Within r2SCAN+D3(BJ), LuHBr2 (P63/mmc) is found to have a frequency of the lowest Γ-point optical mode (negative values denote imaginary frequencies) of 15.40 cm^-1.
Within DFT-LDA, ordered Cd0.2Hg0.4Zn0.4S (Imm2) (remark: doubtful: the gap is so narrow that the bands may be inverted) is found to have an effective mass of electrons of 0.05 m0.
the calcium lead telluride Ca2PbTe3 (P-3m1) was studied in GGA-PBEsol (remark: without LO-TO splitting), where its highest-frequency Γ mode without LO–TO splitting equals 213 cm^-1.
the scandium zinc rhodium oxide ScZnRhO4 (Imma) (ε_biax = +0.75% in the (100) plane) was studied in HISS, where its computed direct band gap equals 3.696 eV.
layered antiperovskite Li7O2Br3 was studied in r²SCAN, where its computed band gap equals 5.4 eV.
Within HSE, Li2TlAsI6 (R-3) (ε_[0001] = +2%, uniaxial) is found to have a computed band gap of 2.7 eV.
Within AM05, Ni2B (I4/mcm) (+2.4% uniaxial strain along [001], other dimensions held) is found to have a density of electronic states g(E) within roughly 0.2 eV on either side of the Fermi level of 0.607 states/eV per atom.
ordered Mg2Si0.5Ge0.5O4 (I-4) was studied in HSE06+BSE, where its ground-state direct-exciton binding energy equals 0.698 eV, its photon energy of the first optically allowed exciton resonance equals 4.915 eV and its refractive index n at 589 nm with electron-hole interaction equals 1.729.
Within rVV10, MoSTe (P-6m2) is found to have a volume of 22 Å³/atom.
Within SevenNet-0+D3(BJ) (machine-learned potential), the cesium neodymium oxide CsNdO2 (R-3m) (pressure: 2 GPa) is found to have a frequency of the lowest Γ-point optical mode (negative values denote imaginary frequencies) of 55.74 cm^-1.
Within GAM, TiNb5Fe4Pd2 (I4/mmm) is found to have an E_form of 0.1 eV/atom.
Within PET-OMat-S (machine-learned potential), 8H-SiC (P63mc) is found to have a κl,avg (300 K) of 309.9 W/(m·K), a lattice thermal conductivity perpendicular to the c axis at room temperature of 349.4 W/(m·K), a c-axis phonon thermal conductivity κph at room temperature of 231.0 W/(m·K) and an average lattice thermal conductivity of the isotopically pure crystal at room temperature of 348.0 W/(m·K). In the lab, SiC (4H, P63mc) shows a thermal conductivity of 4.9 W/(cm K) (300 K). In the lab, SiC (6H, P63mc) shows a thermal conductivity of 4.9 W/(cm K) (in the basal plane, 298 K) and a thermal conductivity of 273 W/(m K) (single crystal, along c, 300 K, semi-insulating).